Calculated properties

InSnI4 (space group P1) | DFT (r2SCAN) | modulus of rigidity 3 GPa | tensile modulus 7 GPa